Computed values

| Compound | Case | Theory | Remark | Result |
|---|---|---|---|---|
| amorphous InGaZnO4 with 6.9 OH per nm² | etch step *In + *OH + HF(g) + HF(g) → *In-F + HF(g) + H2O(g) (HF turning OH into H2O, with a second HF as the proton's relay, with its F going to In), 1.16 nm² cell | HSE06-D3(BJ)//r2SCAN+rVV10 | not checked against measurements; one patch of a glass that a learned potential made; the surface is metastable, as it has a lower form | coadsorption energy of the two molecules before reaction (negative = bound) -1.54 eV; ΔE_rxn (separated reactants → separated products) -0.45 eV; reaction energy from the separated reactants to the adsorbed products, before desorption -1.75 eV; total desorption energy of both gaseous products 1.30 eV |
| AlMe2Cl adsorbed on bare monoclinic WO3(001) | molecular adsorption, coverage 0.92 nm⁻² | r2SCAN+rVV10 | at best metastable, as a reacted form is lower in r2SCAN+rVV10 | closest bonding distance of adsorbate Cl to surface W 2.69 Å; closest bonding distance of adsorbate Al to surface O 1.86 Å; maximum change in Al–Cl bond length upon adsorption 0.167 Å; maximum change in Al–C bond length upon adsorption 0.012 Å |